First-principles data

Crystal & Space group & System & experiment & Theory & Remark & Result \\
\hline
MgPt$_{6}$Al & P4/mmm & neutral vacant Pt site (next to 4 Al and 8 Pt), 32-atom supercell, elemental reference states & - & MACE-MPA-0 (machine-learned potential) & - & E$_{form}$ 1.2 eV \\
UCoP2 & P4/nmm & (100) surface, 3.6 Å film & - & GGA-PBEsol & - & net magnetic moment μ 0.5 μB per atom \\
(100)-oriented Y$_{2}$Ge$_{3}$N$_{4}$O$_{3}$ surface & P-42$_{1}$m & 7.8 Å thick & - & HSE & - & average nearest-neighbor distance ⟨d$_{NN}$⟩ 1.821 Å; distance between the top and bottom atomic planes of the slab 6.650 Å; shortest interatomic distance 1.692 Å \\
Ni2B & Fm-3m & (110) surface, 8.5 Å film & - & r²SCAN & - & N(E) within ~0.2 eV of E$_{F}$ 0.427 states/eV per atom \\
MgTl$_{2}$SiSe$_{4}$ & I-42m & - & - & GGA-PBEsol & - & atomic volume 26 Å³/atom \\
CoAl & P2$_{1}$3 & - & CoAl (B2, Pm-3m): density 6.14 g/cm³ (from lattice parameters) & r²SCAN & - & a-axis lattice constant 4.548 Å; calculated density 6.065 g/cm³; average nearest-neighbor distance ⟨d$_{NN}$⟩ 2.356 Å; average distance between Al and its 13 nearest neighbours 2.612 Å \\
FeCu$_{3}$Sb$_{4}$Te$_{4}$ & Pm & - & - & PET-OMat-S (machine-learned potential) & not the ground state & bulk elastic modulus 44 GPa \\
Rb$_{2}$CaMgBi$_{2}$ & P-4m2 & neutral Ca antisite on the Mg site, calculated in a cell of 24 atoms & - & r²SCAN & - & average outward displacement of the defect's nearest neighbors 0.084 Å; largest displacement of a host atom 0.095 Å \\
ReSTe & P-1 & sheet, 1 layer thick & - & r²SCAN+D3(BJ) & - & electron affinity χ 4.1 eV \\
Rb3RhCl2F4 & C2/m & - & - & r²SCAN & doubtful: the cell and its end members may not have kept one structure & excess enthalpy over a mechanical mixture of P-3m1 Rb$_{3}$RhCl$_{6}$ and P-3m1 Rb$_{3}$RhF$_{6}$ 1.750 meV per atom \\
Y$_{6}$Sb$_{2}$As$_{3}$Te & P-1 & neutral Sb antisite on the As site (site 1 of 2), 36-atom supercell, elemental reference states & - & r²SCAN & - & E$_{form}$ 1.1 eV \\
LaO3 & Cmcm & - & - & r²SCAN-L & - & N(E) within ~0.2 eV of E$_{F}$ 0.177 states/eV per atom \\
SeS & P2$_{1}$2$_{1}$2$_{1}$ & S-site N (site 2 of 2), on 1 of 16 sublattice sites & - & TM & doubtful: it includes the strain energy of another functional's geometry & energy of substitution 2.4 eV \\
GaAl2N2P & P3m1 & (11-20) surface, 8.3 Å film & - & GGA-PBEsol & - & electron affinity χ 4.3 eV \\
Ni$_{3}$Zn$_{4}$ & P6$_{3}$/m & Zn-site In (next to 9 Ni and 3 Zn), on 1 of 16 sublattice sites & - & r²SCAN & - & N(E) within ~0.4 eV of E$_{F}$ 0.496 states/eV per atom \\
MgRhZn & I4mm & Zn-site Sn, on 1 of 9 sublattice sites & - & r²SCAN & - & N(E) within ~0.4 eV of E$_{F}$ 0.289 states/eV per atom \\